Within r2SCAN, Au4Ca3Sc in Im-3m is found to have an atomic volume of 22.0 Å³ per atom.